Computed values

an isolated system of one neutral copper atom and one neutral lead atom (lowest-energy electronic solution found, head-on encounter, energy as ECM) was studied in scalar-relativistic r²SCAN (remark: not checked against measurements; lacks spin-orbit coupling, which matters here), where its minimum interatomic separation R_min in a collision at 1 eV equals 1.897 Å, its minimum interatomic separation R_min in a collision at 3 eV equals 1.804 Å, its minimum interatomic separation R_min in a collision at 10 eV equals 1.625 Å, its minimum interatomic separation R_min in a collision at 30 eV equals 1.404 Å, its minimum interatomic separation R_min in a collision at 100 eV equals 1.147 Å and its minimum interatomic separation R_min in a collision at 300 eV equals 0.910 Å.
Within scalar-relativistic CCSD(T), an isolated system of one neutral hydrogen atom and one neutral zirconium atom (lowest-energy electronic solution found, head-on encounter, energy as ECM) (remark: not checked against measurements) is found to have a minimum interatomic separation R_min in a collision at 1000 eV of 0.1811 Å and a minimum interatomic separation R_min in a collision at 3000 eV of 0.0960 Å.
Within scalar-relativistic PBE0, an isolated system of one neutral manganese atom and one neutral technetium atom (lowest-energy electronic solution found, head-on encounter, energy as ECM) (remark: not checked against measurements) is found to have a minimum interatomic separation R_min in a collision at 1 eV of 1.770 Å, a minimum interatomic separation R_min in a collision at 3 eV of 1.559 Å, a minimum interatomic separation R_min in a collision at 10 eV of 1.385 Å, a minimum interatomic separation R_min in a collision at 30 eV of 1.212 Å, a minimum interatomic separation R_min in a collision at 100 eV of 0.995 Å and a minimum interatomic separation R_min in a collision at 300 eV of 0.795 Å.
an isolated pair of neutral Cr and Sr atoms (lowest electronic state found, head-on collision, by centre-of-mass energy) was studied in scalar-relativistic CCSD(T) (remark: not checked against measurements), where its minimum interatomic separation R_min in a collision at 1 eV equals 2.340 Å, its minimum interatomic separation R_min in a collision at 3 eV equals 2.036 Å, its minimum interatomic separation R_min in a collision at 30 eV equals 1.323 Å, its minimum interatomic separation R_min in a collision at 100 eV equals 1.041 Å, its minimum interatomic separation R_min in a collision at 300 eV equals 0.807 Å and its minimum interatomic separation R_min in a collision at 1000 eV equals 0.575 Å.
an isolated system of one neutral cobalt atom and one neutral silver atom (lowest-energy electronic solution found, head-on encounter, energy as ECM) was studied in scalar-relativistic CCSD(T) (remark: not checked against measurements), where its minimum interatomic separation R_min in a collision at 1 eV equals 1.906 Å, its minimum interatomic separation R_min in a collision at 3 eV equals 1.783 Å, its minimum interatomic separation R_min in a collision at 10 eV equals 1.577 Å, its minimum interatomic separation R_min in a collision at 300 eV equals 0.824 Å, its minimum interatomic separation R_min in a collision at 1000 eV equals 0.607 Å and its minimum interatomic separation R_min in a collision at 3000 eV equals 0.4344 Å.
an isolated system of one neutral zirconium atom and one neutral niobium atom (lowest-energy electronic solution found, head-on encounter, energy as ECM) was studied in scalar-relativistic ωB97M-V (remark: not checked against measurements), where its minimum interatomic separation R_min in a collision at 1000 eV equals 0.656 Å and its minimum interatomic separation R_min in a collision at 3000 eV equals 0.4681 Å.
an isolated system of one neutral aluminum atom and one neutral silver atom (lowest-energy electronic solution found, head-on encounter, energy as ECM) was studied in scalar-relativistic MP2 (remark: not checked against measurements), where its minimum interatomic separation R_min in a collision at 1 eV equals 1.777 Å, its minimum interatomic separation R_min in a collision at 3 eV equals 1.676 Å, its minimum interatomic separation R_min in a collision at 10 eV equals 1.484 Å, its minimum interatomic separation R_min in a collision at 30 eV equals 1.258 Å, its minimum interatomic separation R_min in a collision at 100 eV equals 1.002 Å and its minimum interatomic separation R_min in a collision at 300 eV equals 0.765 Å.
Within scalar-relativistic Hartree-Fock, an isolated system of one neutral lithium atom and one neutral sodium atom (lowest-energy electronic solution found, head-on encounter, energy as ECM) (remark: not checked against measurements) is found to have a minimum interatomic separation R_min in a collision at 1000 eV of 0.1812 Å and a minimum interatomic separation R_min in a collision at 3000 eV of 0.0927 Å.
an isolated system of one neutral niobium atom and one neutral tungsten atom (lowest-energy electronic solution found, head-on encounter, energy as ECM) was studied in scalar-relativistic r²SCAN (remark: not checked against measurements), where its minimum interatomic separation R_min in a collision at 300 eV equals 0.935 Å, its minimum interatomic separation R_min in a collision at 1000 eV equals 0.706 Å and its minimum interatomic separation R_min in a collision at 3000 eV equals 0.521 Å.
an isolated system of one neutral boron atom and one neutral copper atom (lowest-energy electronic solution found, head-on encounter, energy as ECM) was studied in scalar-relativistic LDA (remark: not checked against measurements), where its minimum interatomic separation R_min in a collision at 1000 eV equals 0.3215 Å and its minimum interatomic separation R_min in a collision at 3000 eV equals 0.1981 Å.
an isolated system of one neutral bromine atom and one neutral rhenium atom (lowest-energy electronic solution found, head-on encounter, energy as ECM) was studied in scalar-relativistic LDA (remark: not checked against measurements; lacks spin-orbit coupling, which matters here), where its minimum interatomic separation R_min in a collision at 1 eV equals 1.804 Å, its minimum interatomic separation R_min in a collision at 3 eV equals 1.741 Å, its minimum interatomic separation R_min in a collision at 10 eV equals 1.608 Å, its minimum interatomic separation R_min in a collision at 30 eV equals 1.409 Å and its minimum interatomic separation R_min in a collision at 100 eV equals 1.156 Å.
an isolated system of one neutral ruthenium atom and one neutral thallium atom (lowest-energy electronic solution found, head-on encounter, energy as ECM) was studied in scalar-relativistic MP2 (remark: not checked against measurements; lacks spin-orbit coupling, which matters here; less sure, as one determinant describes the pair poorly), where its minimum interatomic separation R_min in a collision at 30 eV equals 1.523 Å.